First-principles data

bond-order (force field) run on CdZnTe2 [R3m], +2% biaxial strain in the (0001) plane, other dimensions held finished: lowest optical phonon frequency at Γ (imaginary shown as negative) = 61.82 cm^-1